formula & symmetry & theory & ω_p [eV] & √⟨v_F²⟩ [×10⁵ m/s] & electrical resistivity times electron MFP [×10⁻¹⁶ Ω m²] & ω_p,min [eV] & ω_p,max [eV] & resistivity scaling figure of merit ρλ for the best axis [×10⁻¹⁶ Ω m²] \\
\hline
ScFePt6 & P4/mmm & r2SCAN meta-GGA & 4.46 & 4.28 & 11.8 & 3.94 & 4.69 & 10.9 \\
TbNiGe3 & Cmmm & r2SCAN meta-GGA & 4.13 & 6.95 & 21.4 & 2.53 & 4.83 & 15.8 \\
Y2MnRuSi2 & P-4m2 & r2SCAN meta-GGA & 2.80 & 3.91 & 25.5 & 2.47 & 2.95 & 22.5 \\
YPt5Ge2 & Immm & r2SCAN meta-GGA & 3.57 & 4.09 & 18.1 & 3.22 & 3.76 & 13.8 \\
Cr2MnSi & Immm & r2SCAN meta-GGA & 3.06 & 2.56 & 14.9 & 1.59 & 4.01 & 10.4 \\
Mn3Ga & P4mm & r2SCAN meta-GGA & 2.94 & 2.67 & 17.6 & 2.49 & 3.69 & 13.5 \\
Y10Si17 & Imm2 & r2SCAN meta-GGA & 2.73 & 5.46 & 37.2 & 2.27 & 3.11 & 29.7 \\
Sr3Ca4Au4 & Immm & r2SCAN meta-GGA & 3.11 & 3.96 & 22.7 & 2.98 & 3.24 & 21.3 \\